Computed values

When MnFeNi₂Sb₂ (P-4m2) (double counting: fixed, kelvin: 600) is calculated with PBEsol+DMFT at 600 K with a fixed double counting, paramagnetic, the paramagnet's gap by DMFT is 0.0 eV, the paramagnet's largest lasting local moment along one axis by DMFT is 3.7 μB and the largest instantaneous local moment along one axis by DMFT is 3.87 μB.
When V₅Sb₄ (I4/m) (double counting: fixed, kelvin: 600) is calculated with PBEsol+DMFT at 600 K with a fixed double counting, paramagnetic, the paramagnet's gap by DMFT is 0.0 eV, the mass enhancement by DMFT is 1.8, the electronic heat capacity coefficient γ by DMFT, per formula unit is 36.1 mJ/(mol K²), the paramagnet's largest lasting local moment along one axis by DMFT is 0.7 μB and the largest instantaneous local moment along one axis by DMFT is 2.13 μB.
We ran PBEsol+DMFT at 600 K with U = 8.3 eV, paramagnetic on Ti3VO8 (Cmmm) (u: 8.3, double counting: following, kelvin: 600) and found that its paramagnet's gap by DMFT is 0.5 eV, its paramagnet's largest lasting local moment along one axis by DMFT is 1.0 μB and its largest instantaneous local moment along one axis by DMFT is 1.53 μB.
When YCo₄Ge₂ (P4₂/mnm) (double counting: fixed, kelvin: 600) is calculated with PBEsol+DMFT at 600 K with a fixed double counting, paramagnetic, the paramagnet's gap by DMFT is 0.0 eV, the mass enhancement by DMFT is 1.5, the electronic heat capacity coefficient γ by DMFT, per formula unit is 19.5 mJ/(mol K²), the paramagnet's largest lasting local moment along one axis by DMFT is 0.2 μB and the largest instantaneous local moment along one axis by DMFT is 1.46 μB.
We ran PBEsol+DMFT at 600 K with a fixed double counting, paramagnetic on LaNi₂BiAs (P4/nmm) and found that its paramagnet's gap by DMFT is 0.0 eV, its mass enhancement by DMFT is 1.2, its electronic heat capacity coefficient γ by DMFT, per formula unit is 4.8 mJ/(mol K²), its largest instantaneous local moment along one axis by DMFT is 0.99 μB and its paramagnet's largest lasting local moment along one axis by DMFT is 0.1 μB.
When Nb₂Mn₃Si (P6₃/mmc) (double counting: fixed, kelvin: 600) is calculated with PBEsol+DMFT at 600 K with a fixed double counting, paramagnetic, the paramagnet's gap by DMFT is 0.0 eV, the mass enhancement by DMFT is 2.3, the electronic heat capacity coefficient γ by DMFT, per formula unit is 68.0 mJ/(mol K²), the paramagnet's largest lasting local moment along one axis by DMFT is 1.1 μB and the largest instantaneous local moment along one axis by DMFT is 2.28 μB.
When LaMn₂Si₂ (I4/mmm) (double counting: fixed, kelvin: 600) is calculated with PBEsol+DMFT at 600 K with a fixed double counting, paramagnetic, the paramagnet's gap by DMFT is 0.0 eV, the paramagnet's largest lasting local moment along one axis by DMFT is 3.0 μB and the largest instantaneous local moment along one axis by DMFT is 3.33 μB.
When Zr5Cr5P5H3 (Pmmn) (double counting: fixed, kelvin: 600) is calculated with PBEsol+DMFT at 600 K with a fixed double counting, paramagnetic, the paramagnet's gap by DMFT is 0.0 eV, the mass enhancement by DMFT is 2.2, the electronic heat capacity coefficient γ by DMFT, per formula unit is 104.1 mJ/(mol K²), the paramagnet's largest lasting local moment along one axis by DMFT is 1.3 μB and the largest instantaneous local moment along one axis by DMFT is 2.34 μB.
When FeNi₂Al₃ (P-3m1) (double counting: fixed, kelvin: 600) is calculated with PBEsol+DMFT at 600 K with a fixed double counting, paramagnetic, the paramagnet's gap by DMFT is 0.0 eV, the mass enhancement by DMFT is 1.8, the electronic heat capacity coefficient γ by DMFT, per formula unit is 15.9 mJ/(mol K²), the paramagnet's largest lasting local moment along one axis by DMFT is 0.7 μB and the largest instantaneous local moment along one axis by DMFT is 1.73 μB.
When Co5N (I4/m) (double counting: fixed, kelvin: 600) is calculated with PBEsol+DMFT at 600 K with a fixed double counting, paramagnetic, the paramagnet's gap by DMFT is 0.0 eV, the mass enhancement by DMFT is 2.0, the electronic heat capacity coefficient γ by DMFT, per formula unit is 62.6 mJ/(mol K²), the paramagnet's largest lasting local moment along one axis by DMFT is 0.7 μB and the largest instantaneous local moment along one axis by DMFT is 1.62 μB.
We ran PBEsol+DMFT at 600 K with a fixed double counting, paramagnetic on ZnTi₂Se₄ (Fd-3m) (double counting: fixed, kelvin: 600) and found that its paramagnet's gap by DMFT is 0.0 eV, its mass enhancement by DMFT is 1.8, its electronic heat capacity coefficient γ by DMFT, per formula unit is 36.2 mJ/(mol K²), its paramagnet's largest lasting local moment along one axis by DMFT is 0.6 μB and its largest instantaneous local moment along one axis by DMFT is 1.58 μB.
We ran PBEsol+DMFT at 600 K, paramagnetic on Mg₂MnO₃ (P-3m1) (double counting: following, kelvin: 600) and found that its paramagnet's gap by DMFT is 4.1 eV, its paramagnet's largest lasting local moment along one axis by DMFT is 4.8 μB and its largest instantaneous local moment along one axis by DMFT is 4.85 μB.